First-principles data

When Sr6CdZr(BO3)6 in R-3 is calculated with DFT-r2SCAN, the D_calc is 4.45 g/cm3, the E_hull (compound itself excluded from the hull) is 0 meV per atom and the E_coh per atom is 6.30 eV atom⁻¹.
When Ag2Ga2Se3S in C2 is calculated with r²SCANh, the formation energy is -0.61 eV atom⁻¹.
We ran DFT-r2SCAN on an isolated Po impurity in Nb3Ga2 in P4/mbm and found that its heat of solution of polonium on the gallium sublattice is 1.73 eV, its solution energy of Po on the Ga site at saturation is 2.26 eV, its volume change per Po atom substituting for Ga is 12.0 Å3 and its Po–vacancy binding energy for Po on the Ga site is 1.56 eV.
When Mn3Pt7 in C2/m is calculated with DFT-r2SCAN, the net magnetization is 0.00 μB per atom.
When brownmillerite Ca2MnFeO5 is calculated with r²SCAN+U, the maximum on-site magnetic moment is 3.67 Bohr magnetons, the μ0M is 0.00 T and the ferromagnetic stabilization energy relative to the lowest competing magnetic order is -115 meV per magnetic atom.
Experiment gives Cs2Te (Pnma) a band gap of 3.3 eV. When Cs2Te in Pnma is calculated with evGW0, the theoretical E_gap is 3.66 eV.
We ran DFT-r2SCAN on Ir8C in Fm-3m (non-spin-polarized) and found that its atomic volume is 13.5 Å³ per atom.
We ran DFT-r2SCAN on Hf2CuGe4 in Cmcm and found that its net magnetization is 0.00 μB per atom.
We ran DFT-r2SCAN on Hf8C4N3(001) in C2/m and found that its surface energy per unit area is 1.86 J/m2.
When Ti15GeS32 in R-3m is calculated with r²SCANh, the theoretical E_gap is 0.40 eV.
In the lab, Zn2TiO4 (P4322) shows a formation enthalpy of -1649.8 kJ/mol (tetragonal, 298 K). When tetragonal Zn2TiO4 is calculated with DFT-r2SCAN, the formation energy is -2.36 eV atom⁻¹.
We ran DFT-r2SCAN on SrCaYBiO6 in P-1 and found that its electronic dielectric permittivity εel (r2SCAN meta-GGA) is 4.17.